{"formula": "diamond cubic Si", "case": "(Al_{Si}–B_{Si}) defect complex, charge -1, spin 1/2, about C3v symmetry, nucleus: Si with 3 Si at 2.34 to 2.37 Å and 1 Al at 2.46 Å, 3.99 Å from the atom with the most spin, mean of 3 alike", "xc": "HSE06 hybrid DFT", "remark": "probably depends on the cell's size; the isotropic part lacks core polarization", "²⁹Si HFC A_xx (principal value of smallest magnitude) [MHz]": -0.38, "median-magnitude eigenvalue of A(²⁹Si) [MHz]": -0.84, "²⁹Si HF tensor principal value A_ii (largest in magnitude) [MHz]": -8.19}